Calculated properties

| Formula | System | Functional | Remark | Result |
|---|---|---|---|---|
| reaction iPr-dad* → CH3CH(CH2)NCHCHNCH(CH3)CH3* + H* on Al-terminated NiAl(100) | iPr-dad: 1,4-diisopropyl-1,4-diazabutadiene | optB88-vdW//rev-vdW-DF2 | not checked against measurements | reaction energy E_rxn, non-interacting separate adsorbates -0.60 eV |
| dissociation of adsorbed Al(CH3) into adsorbed Al and CH3 on the Pt(111) surface | - | RPBE//rev-vdW-DF2 | this method puts whole depositions too far uphill | reaction energy E_rxn, non-interacting separate adsorbates 0.92 eV |
| NH3* + Br* ⟶ NH2* + HBr* on the Al-terminated (110) slab of ZrAl3 in the D0₂₃ structure | - | rev-vdW-DF2 | not checked against measurements | reaction energy E_rxn, non-interacting separate adsorbates 1.03 eV |
| F-terminated Si(100)-(2×1), one F per dimer atom | etch step (*Ge)(*Si)(*SiF)SiF + F(g) → (*Si)(*SiF)SiF2 + *Ge• (F• breaking the Si-Ge back bond, from the Si side; Ge in place of one of the site's Si neighbours), lateral cell area of 1.18 nm² | r2SCAN+rVV10 | not checked against measurements; its electronic state is in doubt | ΔE_rxn (separated reactants → product) -3.87 eV |